Simulation summary

glassy In₂O₃, O atom (bonded to 4 In; 2.85 Å from the defect) at interstitial H (charge -1; as H on metal; nearest metals In at 2.1 Å, In at 2.2 Å, In at 2.4 Å, In at 2.5 Å and In at 3.2 Å) | HSE06 on r²SCAN geometries (remark: such values missed their lab check; a learned potential made the glass; usually not the lowest form at this charge; includes a lasting rearrangement of the glass) | nuclear quadrupole coupling constant C_Q of ¹⁷O: 1.87 MHz
4H-SiC in P6₃mc, hexagonal, Ti(C), 4H polytype, hexagonal (h) C site, charge +1, 1 unpaired electron, Ti relaxed off the site, like an interstitial beside a vacancy, no free-carrier scattering, 1e20 defects/cm³, averaged over directions | HSE06 (partly with r²SCAN force constants) + T-matrix and Boltzmann transport (remark: the same calculation in r2SCAN missed its lab check on dopants that give free carriers; the defect's scattering is probably a little low; leaves out scattering by the defect's spin or reorientation; from a small supercell, whose images affect the defect strongly) | lattice thermal conductivity at 300 K with a boundary scattering length of 20 nm: 21.3 W/(m·K) | lattice thermal conductivity at 300 K with a boundary scattering length of 100 nm: 40.2 W/(m·K) | lattice thermal conductivity at 300 K with a boundary scattering length of 1000 nm: 71.7 W/(m·K)
gaseous WCl5(OMe2), name: pentachloro(dimethyl ether)tungsten | G0W0@ωB97X-D3(BJ)//ωB97X-D3(BJ) (remark: not checked against measurements) | E_B of occupied level 19 (numbered from the HOMO, degenerate levels grouped): 17.8 eV | E_B of occupied level 20 (numbered from the HOMO, degenerate levels grouped): 18.2 eV | E_B of occupied level 21 (numbered from the HOMO, degenerate levels grouped): 22.8 eV | E_B of occupied level 22 (numbered from the HOMO, degenerate levels grouped): 24.4 eV | E_B of occupied level 23 (numbered from the HOMO, degenerate levels grouped): 24.6 eV | E_B of occupied level 24 (numbered from the HOMO, degenerate levels grouped): 24.8 eV
subsurface P_i in Mo(111), 1.9 P atoms/nm², most stable site 2.15 to 4.3 Å deep | rev-vdW-DF2 (remark: run without spin, though it may be magnetic; metastable, as a structure with a displaced host atom lies over 1 eV lower) | height h of P above the top atoms of the bare surface: -4.21 angstrom | closest phosphorus–molybdenum contact distance: 2.18 angstrom | net Bader charge of P: -0.89 e
HfSiO₄ in I4₁/amd, tetragonal, La(Hf)–La(Hf), charge -1, spin 1/2, about C2h symmetry, nucleus: O with 1 Si at 1.61 Å and 2 La at 2.33 to 2.38 Å, with the most spin, mean of 2 alike | PBEsol on HSE06 geometries | isotropic hyperfine parameter a for ¹⁷O: -9.41 MHz | ¹⁷O dipolar hyperfine coupling T (A∥ = a_iso + 2T): -28.7 MHz | atomic spin population (Voronoi partitioning): 0.185 electrons
GaN(0001) with 75 % F coverage relative to top-layer Ga, etch step *GaF + HF(g) → *GaF-F + H (on 1 N) (HF splitting its H-F bond), at a site where one Ga atom starts bonded to F at 1.77, N at 1.95, N at 1.97, N at 1.97 Å, 1.05 nm² cell | r²SCAN+rVV10 (remark: the polar slab has an unscreened field; the saddle covers only a later part of the step) | r(Ga-F) at the TS, bond formed: 1.91 angstrom | F-H separation at the saddle point (bond broken in the reaction): 1.14 angstrom | lower limit of the imaginary vibrational frequency at the transition state: 805 cm⁻¹
layered hexagonal (held flat) ZnO with Cd on 8.33% of the cation sites, clamped to the wurtzite phase's (0001) plane at -1% biaxial strain, one quasi-random Zn44Cd4O48 cell | DFT-r2SCAN (remark: not checked against measurements) | film energy relative to the wurtzite-type film: 294.5 meV per formula unit
gaseous Y2(OtBu)2(C5H5)4 in the saturated vapor over solid Y2(OtBu)2(C5H5)4, molecular crystal, space group P21/c, 2 formula units per primitive cell, hypothetical packing copied from the Er analogue | r²SCAN+rVV10//rev-vdW-DF2 (remark: the same calculation in rev-vdW-DF2 missed its lab check on differences between like compounds; melting and decomposition are ignored; a very soft mode may overstate the entropy and pressure) | mole fraction in the saturated vapor at a total pressure of 1 Torr: 0.048
non-crystalline Ga-Zn oxide of metal composition Ga:Zn = 1:1, O atom (bonded to 1 Ga and 3 Zn; 3.98 Å from the defect) at interstitial H (charge -1; as a hydroxyl; nearest metals Zn at 2.5 Å, Zn at 2.6 Å, Zn at 3.0 Å, Ga at 3.0 Å and Zn at 3.2 Å) | LAK on r²SCAN geometries (remark: such values missed their lab check; a learned potential made the glass; metals trap two of the electrons) | nuclear quadrupole coupling constant C_Q of ¹⁷O: 2.21 MHz
C on Si's site near the interface of nitrided SiO2 on the polar faces of 4H-SiC, 1.9 Å into the amorphous SiO2 from interface 2, the C face, (000-1), of 4H-SiC against nitrided SiO2, at a site bonded to 4 O | DFT-r2SCAN (remark: one site in one model; the same calculation in HSE06 missed its lab check) | Fermi level above the 4H-SiC VBM at which charge states +1 and 0 have equal formation energy: 0.15 eV
clean m-HfO₂(001), surface Hf atom (bonded to 4 O and 2 H; 0.8 Å below the adsorbate-free surface's top heavy atom) beside reacted Si2H6 (split into H5Si2 (on Hf and O) and H (on Hf)), coverage 0.95 per nm² | r²SCAN ΔSCF on r²SCAN+rVV10 geometries (remark: its lab check passed, but had no case like this; the surface is metastable, as it has a lower form; its calibration, in a metal, may not carry over; other products may be lower; less sure for a transition metal in a compound) | Hf 4f7/2 BE (vs. E_vac of the adsorbate-free surface, one-point calibration to experiment): 21.94 eV
atomic H adsorbed on Ni/Si-terminated NiSi(111) precovered with 5.2 CH3 per nm², 1.16 nm² cell | RPBE//rev-vdW-DF2 (remark: the same calculation in rev-vdW-DF2 missed its lab check on clean surfaces) | ΔE_f (vs. H₂(g)): 0.16 eV | adsorption energy difference from the bare surface (positive if weaker): 0.69 eV
amorphous InGaZnO₄ surface carrying 6.9 × 10¹⁴ OH/cm², band of the torsion of OH bonded to Ga (one mode per cell) at the reacting site after the step O-H* + AlMe3 → O-AlMe2* + CH4, 1.2 nm² cell | rev-vdW-DF2 (remark: such values missed their lab check in r2SCAN+rVV10; one small patch, and a learned potential made the glass; the product may have lower forms) | harm. freq.: 363 cm⁻¹
ferroelectric LiTaO3 in R3c, Gd on Ta's site | DD-RSH-CAM | nearest-neighbour distance d_NN of Gd (neighbour: O), charge +4: 2.09 angstrom | displacement of Gd from the lattice site in charge state +4: 0.18 angstrom | nearest-neighbour distance d_NN of Gd (neighbour: O), charge +3: 2.12 angstrom | displacement of Gd from the lattice site in charge state +3: 0.15 angstrom | nearest-neighbour distance d_NN of Gd (neighbour: O), charge +2: 2.12 angstrom | displacement of Gd from the lattice site in charge state +2: 0.09 angstrom
reactant complex of the gas-phase ligand exchange Ru(EtCp)(dmpd) + AlCl3 → Ru(dmpd)Cl + Al(EtCp)Cl2, singlet; dmpd: 2,4-dimethylpentadienyl | ωB97M-V//ωB97X-D3(BJ) (remark: not checked against measurements) | enthalpy at 298 K with respect to the infinitely separated reactants: -134.1 kJ/mol
(benzene)(1,3-cyclohexadiene)ruthenium adsorbed on bare RuAl(110), coverage 1.00 per nm², intact | rev-vdW-DF2 (remark: the same calculation in r2SCAN+rVV10 missed its lab check; partly dissociated, with a bond stretched by over 18%; at best metastable, as a reacted form is lower in r2SCAN+rVV10) | adsorption energy (negative if bound): -2.86 eV
Ta₃N₅ with an amorphous structure, reaction Ta-N + CH3OH → Ta-OCH3 + H-N of one molecule with one Ta-N bond, at one 1.91 Å bond picked for a low product, with the attacked Ta bonded to 6 N, and the leaving N to 3 Ta at angles of 95° and 112° to the bond | r²SCAN+rVV10 (remark: this method missed its lab check on reaction energies; a learned potential made the glass; other bonds change too; the search is unsure in glasses with a metal; the molecule falls apart with no barrier; the attacked bond doesn't fully break) | E(product) − E(empty glass) − E(free molecule): -0.11 eV
gaseous SiPh(OMe)3, name: trimethoxy(phenyl)silane | binary-encounter-Bethe (BEB) theory on G0W0 levels//ωB97X-D3(BJ) (remark: not checked against measurements) | electron-impact TICS at 70 eV: 31.0 Å² | electron-impact TICS at 100 eV: 30.4 Å² | electron-impact TICS at 200 eV: 24.4 Å² | electron-impact TICS at 500 eV: 14.5 Å² | electron-impact TICS at 1000 eV: 8.82 Å²
β-Si₃N₄(0001) (θ_F = 6.0 nm⁻², θ_NH = 6.0 nm⁻²), etch step (*N)2SiF2 + Cl(g) → (*N)SiClF2 + *N• (Cl• breaking the Si-N back bond, from the Si side; once the site has reacted with 1 HF; the site also has a dative bond to *NH2), 1.50 nm² cell | r²SCAN+rVV10 (remark: the saddle covers only a later part of the step; the saddle may be that of another motion) | Bader charge of the reacting N atom in the activated complex: -1.75 e | Bader charge of the reacting Si atom in the activated complex: 3.24 e | Bader charge of the reacting Cl atom in the activated complex: -0.78 e
IrAl(110)/w-AlN(0001)/IrAl(110) heterostructure under short-circuit boundary conditions, 8 cation planes thick, CsCl-type IrAl strained to fit the film, abrupt single-domain model, polarized from bottom to top, with one N vacancy in the outermost layer at the top interface, one per 83 Å², neutral cell | RPBE on r²SCAN+rVV10 geometries (remark: not checked against measurements; the electrode is strained by up to 5.8%) | uncorrected vacancy formation energy referenced to N₂ at 0 K: 2.42 eV
H-terminated Ge(111), reaction CH3(g) + H* → CH4(g) (abstraction by a radical) at a surface Ge atom, 1.25 nm² cell | HSE06-D3(BJ)//r²SCAN+rVV10 (remark: r2SCAN+rVV10 missed its lab check on barriers; its electronic state is in doubt; no saddle was found) | E_a,overall incl. desorption (largest energy increase from any state to a later one): 0.13 eV
amorphous In-Ga-Zn oxide (In:Ga:Zn = 1:4:1), Ga atom (bonded to 4 O; 3.47 Å from the defect) at an O vacancy (charge +2; the missing O was bonded to 2 Ga and 1 Zn; nearest metals Ga at 1.6 Å, Ga at 2.4 Å, Zn at 2.7 Å, Ga at 3.0 Å and Ga at 3.5 Å) | LAK on r²SCAN geometries (remark: such values missed their lab check; a learned potential made the glass; includes a lasting rearrangement of the glass) | gallium-71 quadrupolar coupling C_Q: -15.6 MHz
a-In–Ga–Zn–O with cation ratio In:Ga:Zn = 1:2:1, In atom (with a share of the trapped electrons; neighbours O at 2.10, 2.10, 2.44 and 2.47 Å; nearest metal Ga at 2.66 Å; 1.86 Å from the defect) at an O vacancy (charge 0; the missing O was bonded to 1 In and 2 Ga; nearest metals Ga at 1.6 Å, In at 1.9 Å, Ga at 2.4 Å, Zn at 2.8 Å and In at 3.6 Å) | DFT-r2SCAN (remark: not checked against measurements; a learned potential made the glass; with the core hole its sign may differ) | In 1s BE shift (initial state only) vs. mean In BE of the defect-free film: 0.40 eV | initial-state In 1s core-level binding energy shift relative to the same atom in the defect-free structure: 0.00 eV
fluorinated α-Al2O3(0001), with 15.3 F per nm², reaction Al* + 3 F* + 3 CH3SH(g) → Al vacancy + Al(SCH3)3(g) + 3 HF(g) at a top Al atom (originally bonded to 3 O and 3 F), 1.37 nm² cell | HSE06-D3(BJ)//r²SCAN+rVV10 (remark: r2SCAN+rVV10 missed its lab check on which materials etch) | ΔE_overall per atom removed: 6.55 eV